Computed values

A-type lanthanum sesquioxide, Al atom occupying a La lattice site neighboring the H interstitial, charge 0, spin 1/2, about C1 symmetry, nucleus: La with 7 O at 2.33 to 2.76 Å, 6.75 Å from the atom with the most spin
functional: r2SCAN on HSE06 geometries
remark: this charge is never the stable one; the cell is far too small for this state; the isotropic part lacks core polarization
isotropic hyperfine constant a<sub>iso</sub> of ¹³⁹La: 19.7 MHz
anisotropic ¹³⁹La hyperfine coupling constant b (A∥ = a + 2b): -0.39 MHz